Calculated properties

theta-aluminium oxide, F incorporated on the O sublattice complexed with F incorporated on the O sublattice, charge +1, spin 1/2, on the O site with 3 Al at a mean 1.83 Å and the O site with 3 Al at a mean 1.79 Å, about C1 symmetry, nucleus: F with 3 Al at 1.85 to 2.12 Å, part of the defect, 1.85 Å from the atom with the most spin by DD-PBE0 on HSE06 geometries (remark: this charge is never the stable one) -> isotropic part of the fluorine-19 hyperfine coupling 719 MHz, anisotropic hf coupling A_aniso of ¹⁹F (A∥ = A_iso + 2A_aniso) 55.2 MHz, spin-up minus spin-down electron count in the atom's Voronoi cell 0.064 electrons